Calculated properties

Calculations on TeS2 in C2 (+2.25% shear strain between [001] and [010]) with HSE06+D3 yield a frequency of the lowest Γ-point optical mode (negative values denote imaginary frequencies) of 108.4 cm^-1.